formula, symmetry, system, theory, E_strained − E_unstrained [meV atom⁻¹], uniaxial stress (tension positive) [GPa]
In2Ga5AlP8, P3m1, +1% uniaxial strain along [1-100], PET-OMAD-S (machine-learned potential), 0.679, 1.022